Computed values

We ran hybrid DFT (HSE06) on FeO₃Sr₂ [Immm] and found that its calculated maximum bandgap in the neighbourhood of the Fermi energy is 1.604 eV, its calculated highest occupied to lowest unoccupied eigenvalue gap is 1.604 eV and its largest on-site spin moment is 3.533 μB. In the lab, FeO3Sr2 (phase not stated) shows an ordered moment of 3.1 μB (for Fe).
We ran PBE0-1/3 on Hf4TeSe3H4I4 [R3m] (remark: doubtful: it includes the strain energy of another functional's geometry) and found that its mixing enthalpy with respect to R3m HfTeHI and R3m HfSeHI is 1.209 meV per atom.
We ran hybrid DFT (HSE06) on Na substituting for Sb (site 2 of 2) in GeSb2Te4 [R3m] (1 in 8) and found that its calculated maximum bandgap in the neighbourhood of the Fermi energy is 0.434 eV and its calculated highest occupied to lowest unoccupied eigenvalue gap is 0.000 eV.
When a Se_{P} center in AsHfPZr [P6₃mc] (1 in 8) is calculated with r2SCAN+SOC, the DOS near EF (about ±0.4 eV) is 0.279 states/eV per atom.